We ran HSE06 ΔSCF on r2SCAN geometries on a Zn atom (neighbours O at 1.87, 1.89 and 1.99 Å; nearest metal Zn at 2.66 Å; 2.62 Å from the defect) at an O vacancy (charge +2; the missing O was bonded to 2 In and 2 Zn; nearest metals In at 2.5 Å, Zn at 2.6 Å, Zn at 2.6 Å, Zn at 2.6 Å and In at 2.7 Å) in amorphous In-Ga-Zn oxide (In:Ga:Zn = 5:1:6) (remark: not checked against measurements; a learned potential made the glass; without the cell's charged background, about 0.2 eV higher per unit of positive charge) and found that its core-level Zn 2p binding-energy shift (relative to its element's mean in the defect-free film) is 0.96 eV.